Calculated properties

Within DFT-PBEsol, Gd3OTi (P-4m2, #115) (remark: doubtful) is found to have an enthalpy of formation of -1.08 eV/atom.
PtV5 (C2/m, #12) was studied in DFT (r2SCAN), where its atomic volume equals 13.4 Å³/atom.
LiNaTe (P4/nmm, #129) was studied in DFT-PBEsol, where its lowest optical phonon frequency at Γ (imaginary shown as negative) equals 69.30 cm-1, its mean κ_lat (T = 300 K) equals 2.416 W/m-K, its lattice thermal conductivity perpendicular to the c axis at room temperature equals 2.545 W/m-K, its c-axis κ_lat at room temperature equals 2.159 W/m-K, its isotropic average of the lattice thermal conductivity tensor at room temperature in the absence of isotopic disorder equals 2.512 W/m-K and its ⟨ε∞⟩ equals 5.308.
W2Cu (Fmmm) was studied in DFT-PBEsol, where its transverse wave speed cT in a polycrystalline solid equals 2.325 km/s and its θD from the mean sound velocity equals 319.4 K.
Within DFT-PBEsol, Os2SiTi (Fm-3m, #225) is found to have a DOS within ~0.2 eV of EF of 0.048 states/eV per atom.
Ca4HIN2 (R-3m, #166) was studied in PET-OMat-S (machine-learned potential), where its atomic volume equals 19.6 Å³/atom.
Within DFT-PBEsol, CHf2Sn (R3m, #160) (remark: without LO-TO splitting) is found to have a highest Γ-point phonon frequency of 598 cm-1.
Within PET-OMat-S (machine-learned potential), Cu3PY (P4mm, #99) is found to have a bulk elastic modulus of 109 GPa.
ordered Mg0.5Zn0.5Se (P3m1, #156) was studied in DFT (r2SCAN), where its hole effective mass (harmonic mean over directions) equals 0.425 m0 and its relative energy vs. the P-4m2 polymorph equals 2.48 meV/atom.
Within MACE-MPA-0 (machine-learned potential), MgO8S2Sr (P-3m1, #164) is found to have an elastic tensor component C44 of 30.88 GPa, a VRH Poisson's ratio of 0.291, a longitudinal wave velocity of the polycrystalline aggregate of 5.289 km/s, a transverse wave speed cT in a polycrystalline solid of 2.873 km/s and a θD from the mean sound velocity of 398.0 K.
Within DFT-PBEsol, TiNb2Pt (P42/mmc) is found to have an enthalpy of formation of -0.54 eV/atom.
γ-CsPbI3 (Pnma) (-1% biaxial strain in the (001) plane) was studied in MACE-MPA-0 (machine-learned potential) (remark: without LO-TO splitting), where its highest Γ-point phonon frequency equals 125 cm-1.
GaIn2P2Sb (Cm, #8) was studied in HSE12+SOC, where its computed Eg^dir equals 0.778 eV.
Within r2SCAN0+SOC, ordered Ga0.375Al0.625As (R3m, #160) (in the Ga3Al5P8 lattice) is found to have a computed energy band gap of 2.57 eV.
Fe2Co3Pt (P4mm) was studied in EAM (force field) (remark: doubtful: it relaxed to a cell whose proportions differ from the given one's by over 8%), where its lowest optical phonon frequency at Γ (imaginary shown as negative) equals 110.9 cm-1.
NiRhScZn (F-43m, #216) was studied in BLYP, where its average vF equals 3.584 10⁵ m/s.
ZrSi2C3 (Imm2) was studied in DFT (LDA) (remark: doubtful: it includes the strain energy of another functional's geometry), where its enthalpy of formation equals -0.03 eV/atom.
AgAuZr2 (P4/mmm, #123) was studied in DFT (LDA), where its enthalpy of formation equals -0.34 eV/atom.
Within hybrid DFT (HSE06), BrF2Rb (R-3m, #166) is found to have an atomic volume of 27.8 Å³/atom.
AtBr3Cl3Fr3I2 (Cm, #8) was studied in HSEsol (remark: doubtful: it includes the strain energy of another functional's geometry), where its excess enthalpy over a mechanical mixture of R3m FrIBrCl and R3m FrAtBrCl equals 0.091 meV/atom.
Within DFT (r2SCAN), V8Pd (I4/mmm) (at 1.5 GPa) is found to have a lowest optical phonon frequency at Γ (imaginary shown as negative) of 146.2 cm-1.
CoPd7 (I4/mmm, #139) was studied in optB86b-vdW, where its DOS within ~0.2 eV of EF equals 1.506 states/eV per atom, its DOS spin polarization near EF equals -49.28 % and its highest spin moment of any atom equals 2.117 μ_B.
TaZn2Al (P4/mmm) was studied in hybrid DFT (HSE06), where its enthalpy of formation equals -0.20 eV/atom.
Within DFT (LDA), PdRh (P-6m2, #187) is found to have a DOS within ~0.2 eV of EF of 2.000 states/eV per atom, an average vF of 2.699 10⁵ m/s, an isotropically averaged Drude plasma energy of 6.439 eV, an intraband plasma frequency ωp (E ∥ ab) of 6.386 eV, an unscreened plasma frequency along c of 6.544 eV and a direction-averaged resistivity scaling figure of merit (ρ0λ) of 4.754 10⁻¹⁶ Ω m².